According to r²SCAN+rVV10, against HSE06's band edges, Mg on Sc's site in ScSbS3 (space group Pnma) has a defect's donor level, below the conduction-band bottom of 1.82 eV, a dopant acceptor level above the valence-band top of 0.29 eV and a defect's deepest level, from the nearer band edge of 0.29 eV.
According to r²SCAN+rVV10, against HSE06's band edges, a H_i center in tetragonal K2Na3In4I9 (space group I4/mmm) has a defect's donor level, below the conduction-band bottom of 1.46 eV, a defect's acceptor level, above the valence-band top of 0.32 eV, a defect's deepest level, from the nearer band edge of 0.32 eV and a formation energy of interstitial H⁺ at the valence-band top of 1.59 eV.
At the r²SCAN, against HSE06's band edges level, interstitial H in MgGa2O4 (space group P4122) shows a defect's donor level, below the conduction-band bottom of 0.46 eV, a defect's acceptor level, above the valence-band top of 4.29 eV, a defect's deepest level, from the nearer band edge of 0.46 eV and a formation energy of interstitial H⁺ at the valence-band top, from H2 gas of -1.64 eV.
According to r²SCAN, against HSE06's band edges, a Ni_Cu center in orthorhombic Cu2ZnSiSe4 has a defect's donor level, below the conduction-band bottom of 1.18 eV, a defect's deepest level, from the nearer band edge of 0.50 eV, a defect's acceptor level, above the valence-band top of 1.56 eV, a defect's classical barrier to capture of 2.46 eV and a peak energy of the acceptor's emission of 1.06 eV.
According to r²SCAN, against HSE06's band edges, interstitial Au in HfZrO4 (space group P-1) has a defect's donor level, below the conduction-band bottom of 1.74 eV, a defect's deepest level, from the nearer band edge of 2.10 eV and a defect's acceptor level, above the valence-band top of 3.63 eV.
According to r²SCAN, against HSE06's band edges, a Cu_Al center in monoclinic ZnGaAlGeN4 (space group P2_1) has a defect's donor level, below the conduction-band bottom of 2.90 eV, a defect's acceptor level, above the valence-band top of 1.39 eV and a depth of Cu's deepest level of 1.39 eV.
According to r²SCAN, against HSE06's band edges, a Ni_Cu center in monoclinic Rb2Cu2TeS (space group P2_1/m) has a defect's donor level, below the conduction-band bottom of 2.15 eV, a defect's acceptor level, above the valence-band top of 2.20 eV, a defect's deepest level, from the nearer band edge of 0.51 eV, a peak energy of the acceptor's emission of 1.95 eV and a defect's classical barrier to capture of 4.98 eV.
At the a hydrogen-like model (on r²SCAN's band mass) level, a H_i center in orthorhombic RbGa3O5 (space group Pmma) (remark: a hydrogen-like estimate) shows a defect's donor level, below the conduction-band bottom of 0.04 eV and a defect's deepest level, from the nearer band edge of 0.04 eV.
At the r²SCAN, against HSE06's band edges level, a F_i center in double perovskite Ba2ScNbO6 (space group Fm-3m) shows a defect's donor level, below the conduction-band bottom of 1.93 eV, a defect's acceptor level, above the valence-band top of 2.29 eV and a defect's deepest level, from the nearer band edge of 1.93 eV.
According to r²SCAN, against HSE06's band edges, a Cu_i center in hexagonal GaAl3N4 (space group P6_3mc) has a defect's donor level, below the conduction-band bottom of 0.86 eV and a defect's deepest level, from the nearer band edge of 0.86 eV.
At the r²SCAN+rVV10, against HSE06's band edges level, interstitial H in GeI2 (space group P63/m) shows a defect's donor level, below the conduction-band bottom of 0.81 eV, a defect's acceptor level, above the valence-band top of 0.39 eV and a defect's deepest level, from the nearer band edge of 0.39 eV.
At the r²SCAN, against HSE06's band edges level, a N_O center in orthorhombic KPdNb3O9 (space group Pnc2) shows a defect's donor level, below the conduction-band bottom of 1.57 eV, a dopant acceptor level above the valence-band top of 1.12 eV and a defect's deepest level, from the nearer band edge of 1.12 eV.